Relaxed structures from a DFT study of the reaction La-O-H* + Ti(OMe)4 → La-O-Ti(OMe)3* + MeOH (next cycle's ligand exchange; following O-H* + LaCp3 → O-La(C5H5)2* + CpH and then O-La(C5H5)2* + H2O → O-La(C5H5)(OH)* + CpH and then O-La(C5H5)(OH)* + H2O → O-La(OH)2* + CpH; the grafted La is bonded to two O and two OH of the surface) on α-cristobalite SiO2(101) with 4.9 single silanols per nm²

They can include metastable forms, forms that only their symmetry keeps from distorting, and reference structures, such as a clean host or a free molecule. Many lattices were held, and may come from another functional. Learned potentials proposed many of the starting structures, and made any amorphous part.

A slab (3 C, 25 H, 1 La, 69 O, 32 Si and 1 Ti atoms), relaxed in r2SCAN+rVV10 with the first 40 atoms held:
131
Lattice="12.8567 0 0 -2.0524 12.6918 0 0 0 27.5" pbc="T T F"
H 7.08 2.814 6
H 3.353 5.987 6
H -0.375 9.16 6
H 8.755 12.333 6
H 1.73 0.184 6.474
H 10.859 3.357 6.474
H 7.132 6.53 6.474
H 3.405 9.703 6.474
O 5.86 1.102 7.332
O 2.133 4.275 7.332
O 11.262 7.448 7.332
O 7.535 10.621 7.332
Si 6.589 2.542 7.355
Si 2.862 5.715 7.355
Si -0.866 8.888 7.355
Si 8.264 12.061 7.355
Si 2.254 0.294 7.843
O 9.266 0.518 7.774
Si 11.383 3.467 7.843
O 5.539 3.691 7.774
Si 7.656 6.64 7.843
O 1.812 6.864 7.774
Si 3.929 9.813 7.843
O 10.942 10.037 7.774
O 0 2.816 7.898
O 9.129 5.989 7.898
O 5.402 9.162 7.898
O 1.675 12.335 7.898
Si 5.232 0.017 8.345
O 2.383 1.84 8.29
Si 1.505 3.19 8.345
O 11.512 5.013 8.29
Si 10.634 6.363 8.345
O 7.785 8.186 8.29
Si 6.907 9.536 8.345
O 4.058 11.358 8.29
O 7.806 2.577 8.414
O 4.078 5.75 8.414
O 0.351 8.923 8.414
O 9.48 12.096 8.414
Si 9.109 1.722 8.847
Si 5.377 4.893 8.846
O 10.408 2.679 8.865
O 6.679 5.849 8.864
Si 1.652 8.065 8.851
O 2.952 9.025 8.866
Si 10.778 11.236 8.85
O -0.773 12.188 8.867
O 5.292 0.629 9.839
O 1.503 3.823 9.833
O 10.661 7.002 9.823
O 6.894 10.183 9.83
O 8.94 1.139 10.344
O 5.171 4.29 10.323
O 1.469 7.484 10.346
O 10.563 10.636 10.335
Si 4.563 0.452 11.259
O 0.059 2.199 11.298
Si 0.866 3.607 11.303
O 9.167 5.408 11.288
Si 10.001 6.794 11.275
O 5.49 8.541 11.314
Si 6.265 9.957 11.298
O 1.718 11.73 11.271
O 3.594 1.698 11.53
O -0.135 4.831 11.647
O 9.002 8.025 11.582
O 5.243 11.167 11.663
Si 5.675 4.509 11.844
Si 9.429 1.399 11.865
Si 1.969 7.703 11.871
Si 11.063 10.86 11.857
O 7.14 3.853 12.048
O 3.433 7.074 12.105
O -0.33 10.204 12.069
O 10.871 0.744 12.16
O 9.551 2.967 12.215
O 5.833 6.08 12.185
O 2.08 9.281 12.221
O -1.644 12.429 12.186
Si 1.202 10.623 12.331
Si 12.43 1.107 12.396
O 2.031 3.599 12.418
Si 8.659 4.311 12.363
O 11.163 6.803 12.395
Si 4.978 7.436 12.393
O 7.448 10.001 12.398
O 5.695 0.428 12.452
O 8.329 0.676 12.816
Si 3.364 2.743 12.781
O 4.63 3.774 12.821
Si -0.354 5.97 12.787
O 0.916 6.966 12.844
Si 8.758 9.119 12.751
Si 5.05 12.327 12.764
O 10.029 10.118 12.856
O 8.863 4.968 13.836
O 1.433 11.336 13.787
O -0.219 1.665 13.903
O 5.145 7.988 13.906
O 3.233 1.943 14.143
H 0.69 1.839 14.186
H 6.038 8.201 14.205
O 8.418 8.373 14.158
O -0.539 5.346 14.269
H 8.77 7.483 14.282
O 4.788 11.732 14.255
H 11.426 5.049 14.479
H 8.704 4.334 14.586
H 1.088 11.012 14.64
H 10.512 2.92 14.727
H 5.219 12.183 15.025
La 4.71 0.533 15.17
H 9.846 1.37 15.247
H 5.408 4.846 15.339
C 9.939 2.428 15.517
O 8.657 3.039 15.639
H 3.86 4.029 15.625
O 5.524 2.855 15.929
C 4.887 4.131 15.984
O 6.976 0.668 16.236
O 1.434 11.929 16.415
H 10.497 2.511 16.455
Ti 7.21 2.334 16.586
H 4.879 4.505 17.012
H 1 11.565 17.187
O 7.373 2.633 18.356
H 7.163 0.925 19.506
C 7.353 2 19.608
H 8.315 2.141 20.111
H 6.569 2.439 20.235

A slab (3 C, 25 H, 1 La, 69 O, 32 Si and 1 Ti atoms), relaxed in r2SCAN+rVV10 with the first 40 atoms held:
131
Lattice="12.8567 0 0 -2.0524 12.6918 0 0 0 27.5" pbc="T T F"
H 7.08 2.814 6
H 3.353 5.987 6
H -0.375 9.16 6
H 8.755 12.333 6
H 1.73 0.184 6.474
H 10.859 3.357 6.474
H 7.132 6.53 6.474
H 3.405 9.703 6.474
O 5.86 1.102 7.332
O 2.133 4.275 7.332
O 11.262 7.448 7.332
O 7.535 10.621 7.332
Si 6.589 2.542 7.355
Si 2.862 5.715 7.355
Si -0.866 8.888 7.355
Si 8.264 12.061 7.355
Si 2.254 0.294 7.843
O 9.266 0.518 7.774
Si 11.383 3.467 7.843
O 5.539 3.691 7.774
Si 7.656 6.64 7.843
O 1.812 6.864 7.774
Si 3.929 9.813 7.843
O 10.942 10.037 7.774
O 0 2.816 7.898
O 9.129 5.989 7.898
O 5.402 9.162 7.898
O 1.675 12.335 7.898
Si 5.232 0.017 8.345
O 2.383 1.84 8.29
Si 1.505 3.19 8.345
O 11.512 5.013 8.29
Si 10.634 6.363 8.345
O 7.785 8.186 8.29
Si 6.907 9.536 8.345
O 4.058 11.358 8.29
O 7.806 2.577 8.414
O 4.078 5.75 8.414
O 0.351 8.923 8.414
O 9.48 12.096 8.414
Si 9.11 1.723 8.848
Si 10.773 11.237 8.847
O 10.409 2.68 8.864
Si 5.379 4.892 8.85
O 6.679 5.851 8.863
Si 1.65 8.063 8.851
O 2.951 9.023 8.868
O -0.771 12.183 8.87
O 5.283 0.607 9.849
O 1.538 3.811 9.835
O 10.68 7.021 9.815
O 6.877 10.18 9.834
O 8.952 1.152 10.349
O 5.201 4.289 10.333
O 1.453 7.471 10.342
O 10.499 10.655 10.327
O 9.196 5.349 11.18
Si 9.995 6.755 11.243
Si 4.574 0.435 11.284
O 0.113 2.126 11.256
Si 0.899 3.546 11.291
O 5.43 8.558 11.299
Si 6.246 9.955 11.305
O 1.712 11.72 11.313
O 3.61 1.69 11.549
O -0.138 4.75 11.619
O 8.972 7.955 11.578
O 5.258 11.171 11.718
Si 11.028 10.821 11.844
Si 9.436 1.403 11.874
Si 5.678 4.533 11.862
Si 1.931 7.676 11.875
O -0.366 10.142 11.948
O 7.155 3.917 12.112
O 3.397 7.059 12.123
O 10.886 0.756 12.161
O 9.572 2.972 12.232
O 5.815 6.111 12.173
O 2.032 9.25 12.243
O -1.661 12.374 12.249
Si 8.694 4.322 12.336
Si 1.14 10.592 12.316
Si 12.451 1.083 12.391
O 2.034 3.566 12.438
O 11.147 6.745 12.38
Si 4.94 7.451 12.384
O 7.439 9.937 12.398
O 5.691 0.405 12.479
Si -0.384 5.888 12.741
Si 8.744 9.053 12.748
O 8.331 0.696 12.813
Si 3.391 2.731 12.806
O 4.628 3.794 12.828
O 0.874 6.904 12.832
O 10.02 10.046 12.844
Si 5.057 12.336 12.821
O 8.918 5.043 13.788
O 1.185 11.211 13.826
O -0.153 1.729 13.864
O 5.109 8.015 13.894
H 9.824 4.999 14.128
H 0.753 1.668 14.202
O 3.27 1.933 14.169
O -0.74 5.201 14.178
H 8.636 7.35 14.192
H 6.003 8.226 14.193
O 8.443 8.298 14.159
O 4.855 11.757 14.32
H -0.327 4.352 14.373
H -0.808 8.585 14.393
H 0.617 10.699 14.5
H 2.922 9.233 15
H 5.02 12.451 15.04
La 4.493 0.318 15.248
C -0.86 8.829 15.459
H 10.947 8.979 15.724
O -0.121 10.017 15.704
O 6.509 0.985 15.958
H -0.455 7.986 16.03
C 3.226 9.495 16.018
H 4.306 9.655 16.017
H 7.169 1.579 16.321
O 2.577 10.693 16.435
H 2.986 8.664 16.691
O 0.774 12.533 16.816
Ti 0.824 10.836 17.093
O 0.537 10.223 18.765
C 0.351 10.493 20.13
H 0.381 11.57 20.328
H -0.619 10.105 20.457
H 1.137 10.005 20.715

A slab (3 C, 25 H, 1 La, 69 O, 32 Si and 1 Ti atoms), relaxed in r2SCAN+rVV10 with the first 40 atoms held:
131
Lattice="12.8567 0 0 -2.0524 12.6918 0 0 0 27.5" pbc="T T F"
H 7.08 2.814 6
H 3.353 5.987 6
H -0.375 9.16 6
H 8.755 12.333 6
H 1.73 0.184 6.474
H 10.859 3.357 6.474
H 7.132 6.53 6.474
H 3.405 9.703 6.474
O 5.86 1.102 7.332
O 2.133 4.275 7.332
O 11.262 7.448 7.332
O 7.535 10.621 7.332
Si 6.589 2.542 7.355
Si 2.862 5.715 7.355
Si -0.866 8.888 7.355
Si 8.264 12.061 7.355
Si 2.254 0.294 7.843
O 9.266 0.518 7.774
Si 11.383 3.467 7.843
O 5.539 3.691 7.774
Si 7.656 6.64 7.843
O 1.812 6.864 7.774
Si 3.929 9.813 7.843
O 10.942 10.037 7.774
O 0 2.816 7.898
O 9.129 5.989 7.898
O 5.402 9.162 7.898
O 1.675 12.335 7.898
Si 5.232 0.017 8.345
O 2.383 1.84 8.29
Si 1.505 3.19 8.345
O 11.512 5.013 8.29
Si 10.634 6.363 8.345
O 7.785 8.186 8.29
Si 6.907 9.536 8.345
O 4.058 11.358 8.29
O 7.806 2.577 8.414
O 4.078 5.75 8.414
O 0.351 8.923 8.414
O 9.48 12.096 8.414
Si 9.112 1.724 8.848
Si 5.373 4.892 8.846
Si 1.653 8.065 8.847
Si 10.776 11.235 8.849
O 10.409 2.682 8.864
O 6.679 5.845 8.865
O 2.951 9.027 8.867
O -0.773 12.187 8.869
O 5.283 0.63 9.84
O 1.532 3.814 9.834
O 10.669 6.98 9.837
O 6.885 10.185 9.832
O 5.13 4.288 10.316
O 1.476 7.469 10.334
O 10.54 10.632 10.329
O 8.971 1.152 10.352
O 1.697 11.714 11.242
Si 4.546 0.432 11.255
O 0.076 2.178 11.278
Si 0.883 3.588 11.293
O 9.168 5.385 11.296
Si 10.014 6.76 11.293
O 5.501 8.52 11.301
Si 6.267 9.94 11.305
O 3.576 1.673 11.554
O -0.118 4.813 11.622
O 9.023 8 11.6
O 5.243 11.138 11.708
Si 5.668 4.487 11.828
Si 11.058 10.837 11.847
Si 9.438 1.41 11.882
Si 1.978 7.691 11.857
O 7.13 3.81 11.959
O -0.338 10.166 12.021
O 3.44 7.063 12.098
O 10.886 0.767 12.204
O 5.837 6.055 12.175
O 2.088 9.271 12.198
O -1.64 12.405 12.184
O 9.544 2.969 12.268
Si 1.188 10.598 12.299
Si 12.458 1.097 12.39
O 2.027 3.585 12.436
Si 8.621 4.3 12.368
O 11.169 6.758 12.426
Si 4.989 7.415 12.383
O 7.459 9.977 12.399
O 5.671 0.391 12.453
O 8.33 0.663 12.796
Si 3.367 2.731 12.799
O 4.637 3.751 12.824
Si -0.338 5.935 12.775
O 0.915 6.961 12.822
Si 8.767 9.095 12.761
Si 5.04 12.326 12.778
O 10.031 10.106 12.862
O 8.683 4.981 13.832
O 1.389 11.309 13.752
O -0.105 1.666 13.887
O 5.163 7.984 13.889
H 0.827 1.663 14.157
O 3.23 1.943 14.172
O -0.556 5.261 14.232
H 6.064 8.11 14.212
O 8.432 8.36 14.174
H 8.749 7.454 14.288
O 4.786 11.86 14.318
H 0.041 4.545 14.47
H 8.642 4.339 14.584
H 1.13 10.968 14.637
H 8.46 12.628 14.933
H 10.824 2.97 14.965
H 5.561 12.084 14.955
La 4.684 0.462 15.14
H 7.821 11.064 15.497
O 8.881 3.047 15.684
C 7.906 12.13 15.736
C 10.289 3.137 15.904
O 6.605 12.685 15.866
O 6.339 1.6 16.25
H 10.541 4.13 16.286
O 1.475 11.702 16.325
Ti 8.043 1.632 16.554
H 10.632 2.389 16.636
H 8.464 12.231 16.673
H 1.207 11.244 17.123
O 8.421 1.712 18.316
H 6.712 1.778 19.485
C 7.798 1.661 19.574
H 8.009 0.701 20.059
H 8.186 2.464 20.21

A slab (3 C, 25 H, 1 La, 69 O, 32 Si and 1 Ti atoms), relaxed in r2SCAN+rVV10 with the first 40 atoms held:
131
Lattice="12.8567 0 0 -2.0524 12.6918 0 0 0 27.5" pbc="T T F"
H 7.08 2.814 6
H 3.353 5.987 6
H -0.375 9.16 6
H 8.755 12.333 6
H 1.73 0.184 6.474
H 10.859 3.357 6.474
H 7.132 6.53 6.474
H 3.405 9.703 6.474
O 5.86 1.102 7.332
O 2.133 4.275 7.332
O 11.262 7.448 7.332
O 7.535 10.621 7.332
Si 6.589 2.542 7.355
Si 2.862 5.715 7.355
Si -0.866 8.888 7.355
Si 8.264 12.061 7.355
Si 2.254 0.294 7.843
O 9.266 0.518 7.774
Si 11.383 3.467 7.843
O 5.539 3.691 7.774
Si 7.656 6.64 7.843
O 1.812 6.864 7.774
Si 3.929 9.813 7.843
O 10.942 10.037 7.774
O 0 2.816 7.898
O 9.129 5.989 7.898
O 5.402 9.162 7.898
O 1.675 12.335 7.898
Si 5.232 0.017 8.345
O 2.383 1.84 8.29
Si 1.505 3.19 8.345
O 11.512 5.013 8.29
Si 10.634 6.363 8.345
O 7.785 8.186 8.29
Si 6.907 9.536 8.345
O 4.058 11.358 8.29
O 7.806 2.577 8.414
O 4.078 5.75 8.414
O 0.351 8.923 8.414
O 9.48 12.096 8.414
Si 5.376 4.894 8.848
Si 9.108 1.723 8.851
O 10.411 2.675 8.866
O 6.682 5.846 8.866
Si 1.652 8.066 8.85
O 2.953 9.024 8.867
Si 10.776 11.236 8.851
O -0.773 12.187 8.868
O 5.277 0.623 9.841
O 1.521 3.806 9.841
O 10.664 6.966 9.84
O 6.925 10.195 9.82
O 5.15 4.327 10.338
O 1.471 7.489 10.347
O 10.547 10.642 10.336
O 8.915 1.166 10.353
O 5.531 8.445 11.177
O 1.678 11.7 11.241
Si 4.557 0.403 11.261
O 0.099 2.13 11.275
Si 0.886 3.551 11.307
O 9.267 5.27 11.307
Si 10.034 6.695 11.298
Si 6.273 9.88 11.255
O 3.613 1.653 11.59
O 8.995 7.895 11.617
O 5.194 11.023 11.65
O -0.13 4.762 11.66
Si 9.405 1.325 11.888
Si 5.664 4.506 11.86
Si 1.966 7.699 11.873
Si 11.047 10.817 11.866
O 7.127 3.847 12.015
O -0.345 10.159 12.049
O 10.877 0.706 12.102
O 3.443 7.092 12.103
O 5.827 6.067 12.27
Si 4.993 7.444 12.34
O 2.072 9.271 12.252
Si 1.176 10.609 12.331
O -1.662 12.376 12.254
O 5.704 0.324 12.429
Si 12.423 1.071 12.383
O 9.472 2.86 12.38
O 2.03 3.536 12.443
Si 8.64 4.253 12.408
O 11.198 6.736 12.417
O 7.432 9.895 12.382
Si 8.751 9.026 12.748
Si 5.031 12.203 12.741
O 8.379 0.448 12.778
Si 3.38 2.714 12.825
O 4.616 3.776 12.834
Si -0.316 5.906 12.801
O 0.936 6.928 12.839
O 10.011 10.036 12.837
O 8.785 5.011 13.835
O 5.203 8.182 13.787
O 1.386 11.344 13.767
O 12.575 1.691 13.878
H 6.122 8.216 14.096
H 0.617 1.879 14.18
O 3.275 1.943 14.209
O 8.392 8.304 14.166
O 4.737 11.55 14.227
O -0.423 5.284 14.289
H 8.757 7.417 14.293
H 4.722 10.582 14.266
H 11.748 4.627 14.443
H 8.306 4.676 14.632
O 6.711 1.743 14.685
H 1.34 10.959 14.686
La 4.761 0.486 15.128
H 5.395 4.617 15.129
H 6.488 6.012 15.15
H 9.476 0.306 15.311
C 6.163 5.133 15.718
H 10.766 1.358 15.937
O 7.283 4.296 15.977
Ti 7.264 2.435 16.142
C 9.831 0.851 16.193
O 1.865 11.436 16.277
O 8.873 1.796 16.624
H 5.723 5.475 16.66
H 10.024 0.137 17
H 1.734 10.802 16.983
O 5.801 1.7 17.135
C 5.651 1.508 18.536
H 4.915 0.718 18.72
H 6.601 1.21 18.992
H 5.302 2.429 19.011
